According to r²SCAN, AgNaBeSiSe₄ (I-4, tetragonal) (I-4-type order, 100% pairs of dissimilar atoms) has a volume per atom of 22.9 Å³/atom. At the MS-B86bl level, intermetallic Li₄MnPd₅ (P4/mmm, tetragonal) (remark: not the ground state) shows a net magnetic moment μ of 0.47 Bohr magnetons per atom.